- Lu(0001)/Sr(0001): r2SCAN+rVV10 work of separation 1.41 J/m², shortest distance across 3.43 Å, contact potential 0.647 eV